wurtzite aluminium nitride, germanium–vacancy complex (Ge_Al–V_Al), charge 0, spin 1, about C1 symmetry, nucleus: Al with 4 N at 1.87 to 1.90 Å, 3.17 Å from the atom with the most spin
functional: r²SCAN on HSE06 geometries
quadrupole coupling eQVzz/h of ²⁷Al: 3.85 MHz
net spin on the atom (in its Voronoi cell): -0.002 electrons

alpha-aluminum(III) oxide [#167], niobium-on-aluminum substitution (Nb_Al), charge 0, spin 1, about C3 symmetry, nucleus: Al with 6 O at 1.82 to 1.99 Å, 3.24 Å from the atom with the most spin, mean of 3 alike
functional: DD-PBE0 on HSE06 geometries
quadrupole coupling eQVzz/h of ²⁷Al: -3.56 MHz
net spin on the atom (in its Voronoi cell): 0.004 electrons